Computed values

r²SCAN + spin-orbit coupling predicts that Ba1 Cu1 P3 Si2 (#11) has a band gap Eg including spin-orbit coupling (r2SCAN) of 0.76 eV.
r²SCAN + spin-orbit coupling gives Zr2RhIrBi2 (Pm) a band gap Eg including spin-orbit coupling (r2SCAN) of 0.88 eV.